Calculated properties

When the aqueous-phase conversion of [Mn(H2O)6]³⁺ to [Mn(C4H4O6)(H2O)4]⁺ by uptake of C4H4O6²⁻ and loss of 2 H2O (ligand, in any protonation state: L-tartrate) is calculated with LC-ωPBE-D3(BJ)/SMD//B3LYP-D4 with no outer waters (remark: the same calculation in ωB97M-V/SMD missed its lab check; the method's mean absolute error on like measurements is 10.4 log units), the log10 of the binding constant at 25 °C is 30.2.
We ran ωB97M-V/SMD//B3LYP-D4 with 12 explicit outer waters on Ag(C3H4N2)(H2O)2+ + C3H4N2 = Ag(C3H4N2)2+ + 2 H2O (in water) (ligand, in any protonation state: pyrazole) (remark: this method missed its lab check; the method's mean absolute error on like measurements is 2.5 log units) and found that its log10 of the binding constant at 25 °C is 2.4 and its standard Gibbs energy of reaction at 25 °C is -14.0 kJ/mol.